Computed values

r2SCAN+rVV10 run on CsCeS2Cl (P21/m) finished: average QTAIM charge of Cs = 0.84 e, average QTAIM charge of Ce = 2.00 e, average QTAIM charge of S = -1.06 e, average QTAIM charge of Cl = -0.72 e
r2SCAN meta-GGA run on Ag5In (Cmmm) finished: average QTAIM charge of Ag = -0.09 e, average QTAIM charge of In = 0.45 e
r2SCAN meta-GGA run on monoclinic F6 K2 O4 S1 Sb2 (P21/c) finished: average QTAIM charge of K = 0.92 e, average QTAIM charge of Sb = 2.19 e, average QTAIM charge of S = 4.05 e, average QTAIM charge of O = -1.42 e, average QTAIM charge of F = -0.76 e
r2SCAN+rVV10 run on Ba5In4Bi5 (P4nc) finished: average QTAIM charge of Ba = 1.25 e, average QTAIM charge of In = -0.12 e, average QTAIM charge of Bi = -1.16 e
r2SCAN meta-GGA run on orthorhombic Mn1 Ni5 (Amm2) finished: average QTAIM charge of Mn = 0.59 e, average QTAIM charge of Ni = -0.12 e
r2SCAN+U run on tetragonal O5 Pu1 Rb4 (I4) finished: average QTAIM charge of Rb = 0.84 e, average QTAIM charge of Pu = 2.53 e, average QTAIM charge of O = -1.17 e
r2SCAN+rVV10 run on monoclinic RbHgI3·H2O (Cc) finished: average QTAIM charge of Rb = 0.86 e, average QTAIM charge of Hg = 0.42 e, average QTAIM charge of O = -1.22 e, average QTAIM charge of H = 0.59 e, average QTAIM charge of I = -0.41 e
r2SCAN meta-GGA run on Ru2AlAs (P4/mmm) finished: average QTAIM charge of Ru = -0.99 e, average QTAIM charge of Al = 2.05 e, average QTAIM charge of As = -0.08 e